Simulation summary

* tetragonal GaMg2NaS4 (I-42m, no. 121): r²SCAN E_f -1.37 eV atom⁻¹
* monoclinic Pt8IrFe2 (C2/m, no. 12): r²SCAN E_f -0.15 eV atom⁻¹
* tetragonal Ni2NbZrGe4 (P4mm, no. 99): r²SCAN E_f -0.48 eV atom⁻¹
* monoclinic ordered K0.5Na0.5YCl4 (P2/m, no. 10): r2SCAN+rVV10 E_f -2.52 eV atom⁻¹
* La6AuGe2 (Immm): r²SCAN E_f -0.63 eV atom⁻¹
* trigonal MoAlSbO6 (P-31c, no. 163): r²SCAN E_f -2.13 eV atom⁻¹
* La6GeS4 (Cmcm): r2SCAN+rVV10 E_f -1.97 eV atom⁻¹
* GdMgNi4 (F-43m): r²SCAN E_f -0.31 eV atom⁻¹
* monoclinic ordered Zr0.5Ti0.5IrBi (Pm, no. 6): r²SCAN E_f -0.67 eV atom⁻¹
* orthorhombic CuPd2Ca2 (Immm, no. 71): r²SCAN E_f -0.57 eV atom⁻¹
* orthorhombic PdLu2O4 (Cmce, no. 64): r²SCAN E_f -2.89 eV atom⁻¹
* orthorhombic ordered Rb0.25Na0.5Li0.25Cl (Cmcm, no. 63): r2SCAN+rVV10 E_f -2.16 eV atom⁻¹
* orthorhombic UY2N3 (Immm, no. 71): r²SCAN E_f -1.82 eV atom⁻¹
* Rb5CuP2 (P63/mmc): r2SCAN+rVV10 E_f -0.36 eV atom⁻¹
* VRh (P4/mmm): r²SCAN E_f -0.40 eV atom⁻¹
* triclinic C13H12FNO4 (P-1, no. 2): r2SCAN+rVV10 E_f -0.37 eV atom⁻¹